Computed values

transition-state theory on rev-vdW-DF2//r2SCAN+rVV10 run on amorphous HfO2 with 6.7 OH per nm², reaction Hf(NEtMe)4 → HfC12H32N4(H)* (in which the surface's O-H bond parts, with what it took from the surface in brackets; Hf(NEtMe)4 = tetrakis(ethylmethylamido)hafnium) at a full inhibitor layer of acetic acid (bound by AcOH + OH* → C2H3O2* + H2O; 6.7 per nm²), less one molecule per cell,, 1.19 nm² cell, gas at 10 Pa (remark: not checked against measurements; one patch of a glass that a learned potential made; with estimated vibrations) finished: log10 of the rate constant of the reverse reaction in s⁻¹ at 250 °C = -1.9
transition-state theory on optB88-vdW//r2SCAN+rVV10 run on bare TiN(100), reaction MoCl5 → MoCl4* + Cl* at a full inhibitor layer of 1-hexyne (bound by BuCCH → C6H9* + ½ H2; 5.6 per nm²), less one molecule per cell,, 1.78 nm² cell, gas at 10 Pa (remark: not checked against measurements; from a constrained structure, not a true saddle; other bonds change too; the inhibitors move aside, over an unknown barrier; the top may be a constrained point on the way into the layer; with estimated vibrations) finished: log10 of the rate constant of the reverse reaction in s⁻¹ at 400 °C = -6.7
transition-state theory on rev-vdW-DF2//r2SCAN+rVV10 run on clean (0001) facet of Ru, reaction Ru(EtCp)2 → C14H17Ru* + H* (by C-H scission; Ru(EtCp)2 = bis(ethylcyclopentadienyl)ruthenium) at a full inhibitor layer of hexamethyldisilazane (bound by SiMe3(NHSiMe3) → Si2C6H18N* + ½ H2; 1.9 per nm²), less one molecule per cell,, in-plane cell area 1.57 nm², pressure of the gas 10 Pa (remark: not checked against measurements; a higher saddle may lie on the way; other bonds change too; with estimated vibrations) finished: log10 of the rate constant of the reverse reaction in s⁻¹ at 250 °C = 7.0, log10 of the reaction probability per surface collision at 250 °C = 0.0
transition-state theory on rev-vdW-DF2//r2SCAN+rVV10 run on Mo(110)-(2×1)-O (0.5 ML, threefold hollow sites), reaction Ru(dmbd)(CO)3 → C9H9O3Ru* + H* (by C-H scission, on the surface's metal atoms; Ru(dmbd)(CO)3 = tricarbonyl(2,3-dimethylbutadiene)ruthenium), in-plane cell area 1.12 nm², pressure of the gas 10 Pa (remark: this method missed its lab check on sticking probabilities; with estimated vibrations) finished: log10 of the rate constant of the reverse reaction in s⁻¹ at 250 °C = 8.8, log10 of the reaction probability per surface collision at 250 °C = -6.6